Simulation summary

[B3LYP] In5P2As2Sb in I-4m2: calculated electronic band gap = 0.63 eV
[DFT-HSE06] Ga2In3P2Sb3 in R3m, -1% [0001] uniaxial strain: calculated electronic band gap = 0.00 eV
[r2SCAN+D3(BJ)] ZrHf2S2Te2Se2 in C2/m: calculated electronic band gap = 0.00 eV
[QSGW] Ga3BP4 in P-4m2: calculated electronic band gap = 1.71 eV
[HSEsol] Zn2TiSi in P4/mmm, biaxial ε_∥ = -2%, (001) plane: calculated electronic band gap = 0.00 eV
[WC] BiKO2 in C2/c, biaxial ε_∥ = +2%, (010) plane: calculated electronic band gap = 1.72 eV
[DFT-r2SCAN] CaLi2Si in F-43m: calculated electronic band gap = 0.48 eV
[WC] ZnZr2Mg2 in I4/mmm: calculated electronic band gap = 0.00 eV
[DD-RSH-CAM+SOC] Ag2La2Sr2SeS5 in Cm: calculated electronic band gap = 2.43 eV
[DFT-HSE06] HfNbB2 in Amm2, with the lattice vectors of NbWB2: calculated electronic band gap = 0.00 eV
[DFT-HSE06] Ba2Cu3AgO4 in C2/m, -1% uniaxial strain along [010]: calculated electronic band gap = 2.92 eV
[SCAN0] Ga2Na2Se3Te in C2: calculated electronic band gap = 3.54 eV
[DFT (LDA)] CsTlIn2Cl4 in P2/m: calculated electronic band gap = 2.14 eV
[optB88-vdW] Pb5Se4Te in R-3m, at 2 gigapascals: calculated electronic band gap = 0.40 eV
[DFT-HSE06] AgScBaSe3 in Cmcm, with the lattice vectors of BaYAgSe3: calculated electronic band gap = 1.90 eV
[DFT-HSE06] MgHgS2 in Pmn21, on the lattice of MgHgSe2: calculated electronic band gap = 2.36 eV
[DFT-PBEsol] BaLaZr2O6 in P4/mmm: calculated electronic band gap = 0.00 eV
[HSE06+D3(BJ)] As4Te3SeCl4 in P1: calculated electronic band gap = 1.13 eV
[DFT-HSE06] B2 CoTi, biaxial ε_∥ = +3%, (110) plane (remark: doubtful): calculated electronic band gap = 0.00 eV [experiment: unstrained CoTi (Pm-3m): band gap 0 eV (a metal, no gap)]
[HSE06+D3(BJ)] Sn4N4At3Br in Fmm2: calculated electronic band gap = 0.92 eV
[DFT-HSE06] Li6PO5I in F-43m: calculated electronic band gap = 6.89 eV
[r2SCAN0] AgAl3As2Se2 in P-4m2: calculated electronic band gap = 3.02 eV
[DFT-HSE06] AlGa2Ca4 in R-3m: calculated electronic band gap = 0.00 eV
[DFT-r2SCAN] Pb2ScNaO6 in R3, biaxial ε_∥ = +1%, (10-10) plane: calculated electronic band gap = 1.23 eV
[HISS] In3Pd2 in P-3m1: calculated electronic band gap = 0.00 eV
[evGW0@r2SCAN] Cu2GeSSe2 in Cmc21: calculated electronic band gap = 0.55 eV
[DFT-HSE06] PbOsNbLi in F-43m: calculated electronic band gap = 1.03 eV
[GAM] K3LiS2 in P-4m2: calculated electronic band gap = 2.30 eV
[DFT-PBEsol] AlV3 in Cmmm: calculated electronic band gap = 0.00 eV [experiment: AlV3 (A15, Pm-3n): band gap 0 eV (a metal, no gap)]
[optPBE-vdW] RhLaBN in P4/nmm: calculated electronic band gap = 0.00 eV
[DFT-HSE06] Ag2Ta in Cmcm: calculated electronic band gap = 0.00 eV
[DFT-HSE06] GaCuSe2 in P4_2/m: calculated electronic band gap = 2.89 eV [experiment: GaCuSe2 (chalcopyrite, I-42d): band gap 1.7 eV (direct)]